Computed values

| compound | space group | case | method | density of states within about 0.2 eV of the Fermi level [states/eV per atom] | largest spin moment on one atom [μB] |
|---|---|---|---|---|---|
| NiMnYGe2 | #119 | (1 0 0) surface plane, film thickness 6.0 Å | DFT (PBEsol) | 0.818 | 3.258 |